Computed values

OFR2 gives Ta₂Nb₂Pt (Cm, no. 8) an average volume per atom of 17.1 Å^3/atom.
PET-OMat-S (machine-learned potential) predicts that ordered Mg₀.₆Zn₀.₄O (I4/mmm, no. 139) has an average volume per atom of 9.9 Å^3/atom.